Simulation summary

Crystal & Space group & System & Functional & Remark & Result \\
\hline
Ba$_{2}$CuHgO$_{4}$ & P4/mmm & v$_{\mathrm{O}}^{0}$ defect (6-fold site), 32 atoms/cell & GGA-PBE & - & DOS within ~0.4 eV of E$_{F}$ 0.137 states/eV per atom \\
FeKLaO$_{6}$Ta & P4mm & v$_{\mathrm{O}}^{0}$ defect (site 4 of 4), 30 atoms/cell & GGA-PBEsol & not the ground state & DOS within ~0.4 eV of E$_{F}$ 0.273 states/eV per atom; spin polarisation of the electronic states near the Fermi level -58.39 %; M$_{tot}$ per cell 10.78 μ_B; maximum local spin moment 3.281 μ_B \\
Si10C8SnGe & P1 & - & GGA-PBE & - & DOS within ~0.4 eV of E$_{F}$ 0.094 states/eV per atom; enthalpy of mixing ΔH$_{mix}$ from the Cm end members Si$_{5}$C$_{4}$Ge and Si$_{5}$C$_{4}$Sn 1.927 meV per atom \\
S$_{4}$TaW & P$\bar{3}$m1 & v$_{\mathrm{W}}^{0}$ defect, 36 atoms/cell & r2SCAN+rVV10 & - & DOS within ~0.4 eV of E$_{F}$ 0.344 states/eV per atom \\
Hf$_{2}$SSe$_{2}$Te & P3m1 & Sb$_{\mathrm{Te}}$ defect, 1 of 4 replaced & r²SCAN & doubtful: the average over energy may be far from the value at the Fermi level itself, and can even change the other way & DOS within ~0.4 eV of E$_{F}$ 0.177 states/eV per atom \\
Ta3Nb2Si2C3 & Imm2 & - & r²SCAN & - & DOS within ~0.4 eV of E$_{F}$ 0.467 states/eV per atom \\
Al$_{8}$CuMo$_{2}$Ni & P4/mmm & Sn$_{\mathrm{Al}}$ defect, 1 of 16 replaced & GGA-PBE & - & DOS within ~0.4 eV of E$_{F}$ 0.200 states/eV per atom \\
CHf$_{2}$N & P4/mmm & - & r²SCAN & - & DOS within ~0.4 eV of E$_{F}$ 0.201 states/eV per atom \\
CoNi$_{3}$Si$_{8}$ & Pmmm & v$_{\mathrm{Ni}}^{0}$ defect (site 1 of 2), 24 atoms/cell & LDA & - & DOS within ~0.4 eV of E$_{F}$ 0.261 states/eV per atom \\
TiNbRu2 & P4/mmm & - & GGA-PBE & - & DOS within ~0.4 eV of E$_{F}$ 0.821 states/eV per atom \\
Ir$_{3}$Li & Imm2 & - & TPSS & - & DOS within ~0.4 eV of E$_{F}$ 0.664 states/eV per atom \\
CrMnB2 & Amm2 & - & GGA-PBEsol & - & DOS within ~0.4 eV of E$_{F}$ 0.747 states/eV per atom; spin polarisation of the electronic states near the Fermi level 23.72 %; maximum local spin moment 1.551 μ_B \\